[RPBE at r2SCAN's lattice] polar orthorhombic hafnium oxide (Pca21), (N_O + Si_Hf) complex, q = -1, 4-coordinate O site, point group C1 (remark: the structure may be metastable in r2SCAN): ⟨d(Si–O)⟩ over 3 O neighbors of the defect Si = 1.707 Å, nitrogen–silicon bond distance in the defect center = 1.779 Å
[PBEsol on HSE06 geometries] low quartz (silica), Ir_Si, charge -1, spin 1, about C2 symmetry, nucleus: O with 1 Si at 1.60 Å and 1 Ir at 1.94 Å, 1.94 Å from the atom with the most spin, mean of 2 alike: ¹⁷O A_iso = -0.47 MHz, anisotropic part b of the ¹⁷O hyperfine interaction (A∥ = a_iso + 2b) = -7.66 MHz, net spin within the atom's Voronoi cell = 0.174 electrons